Computed values

## AgIn4(110) slab (I4/mmm, tetragonal), 9.3 Å film
SCAN+rVV10 results
remark: doubtful
density of states within about 0.2 eV of the Fermi level: 0.430 states/eV per atom

## MnFe2PdNi2, (110) film, about 7 Å thick (on the ordered crystal's own axes), with V for the outermost Mn
PBEsol results
remark: doubtful
density of states within about 0.2 eV of the Fermi level: 0.979 states/eV per atom
spin polarisation near the Fermi level: -54.52 %
largest spin moment on one atom: 3.011 μB

## Pd5Cu2Sb (I4/mmm), (100) surface, 6.1 Å film
PBEsol results
density of states within about 0.2 eV of the Fermi level: 0.611 states/eV per atom

## Mg3Y3Ir2Au, (10-10) film, about 13 Å thick (on the ordered crystal's own axes), with La for the outermost Y
HSE12s results
density of states within about 0.2 eV of the Fermi level: 0.523 states/eV per atom

## La2CuSn6 (Amm2)
MS-PBEl results
remark: doubtful
density of states within about 0.2 eV of the Fermi level: 0.218 states/eV per atom

## MgTiAu4(101) slab (P4/mmm, tetragonal), 12.7 Å film
HSE06 results
density of states within about 0.2 eV of the Fermi level: 0.452 states/eV per atom

## Sr2CaGa2Ge2(010) slab (Immm, orthorhombic), 9.2 Å film
HSE06 results
density of states within about 0.2 eV of the Fermi level: 0.436 states/eV per atom

## La4AgAl (P4/mmm, tetragonal)
r2SCAN results
density of states within about 0.2 eV of the Fermi level: 1.119 states/eV per atom

## LaRuNiGa2 (P4/nmm), (100) surface, 8.7 Å film
r2SCAN+rVV10 results
remark: doubtful
density of states within about 0.2 eV of the Fermi level: 0.525 states/eV per atom

## Sn3BiTe4(10-10) slab (R-3m, rhombohedral), 6.6 Å film
SOGGA results
density of states within about 0.2 eV of the Fermi level: 0.318 states/eV per atom

## Mo2RuCu(110) slab (P4mm, tetragonal), 6.7 Å film
optB88-vdW results
density of states within about 0.2 eV of the Fermi level: 1.131 states/eV per atom

## WMo(010) slab (Amm2, orthorhombic), 8.9 Å film
HSE06 results
remark: doubtful
density of states within about 0.2 eV of the Fermi level: 0.688 states/eV per atom

## NbMo2Al8, (100)-cut slab, about 14 Å thick (on the ordered crystal's own axes), with Ti for the outermost Al
r2SCAN results
density of states within about 0.2 eV of the Fermi level: 0.350 states/eV per atom

## rutile VO2(110) slab, 6.4 Å film
PBEsol results
density of states within about 0.2 eV of the Fermi level: 0.391 states/eV per atom
spin polarisation near the Fermi level: 54.03 %
largest spin moment on one atom: 0.837 μB

## Sc4Te4Se(110) slab (C2/m, monoclinic), 11.3 Å film
PBEsol results
density of states within about 0.2 eV of the Fermi level: 0.533 states/eV per atom

## L12 Fe3Ni
WC results
density of states within about 0.2 eV of the Fermi level: 1.469 states/eV per atom
mean Fermi velocity: 2.430 10⁵ m/s
spin polarisation near the Fermi level: 18.19 %
largest spin moment on one atom: 1.880 μB

## NbMoPt4(110) slab (Pmmm, orthorhombic), 4.5 Å film
WC results
density of states within about 0.2 eV of the Fermi level: 0.725 states/eV per atom

## Sc2RuZn4(100) slab (P4/nmm, tetragonal), 16.7 Å film
r2SCAN+SOC results
density of states within about 0.2 eV of the Fermi level: 0.242 states/eV per atom

## V3W3Cr2 (Immm, orthorhombic)
HSE06 results
density of states within about 0.2 eV of the Fermi level: 0.458 states/eV per atom

## BaInGa2Ge(100) slab (C2, monoclinic), 9.7 Å film
HISS+SOC results
remark: doubtful
density of states within about 0.2 eV of the Fermi level: 0.247 states/eV per atom

## Sc2RuZn2 (I4/mmm), (110) surface, 9.1 Å film
BEEF-vdW results
density of states within about 0.2 eV of the Fermi level: 0.657 states/eV per atom

## HfZrAsP(11-20) slab (R3m, rhombohedral), 3.7 Å film
PBEsol results
density of states within about 0.2 eV of the Fermi level: 0.596 states/eV per atom

## CuZn2Al (I4/mmm), (100) surface, 7.5 Å film
r2SCAN+D4 results
remark: doubtful
density of states within about 0.2 eV of the Fermi level: 0.433 states/eV per atom

## SrPtIn(010) slab (Pnma, orthorhombic), 9.1 Å film
TM results
density of states within about 0.2 eV of the Fermi level: 0.602 states/eV per atom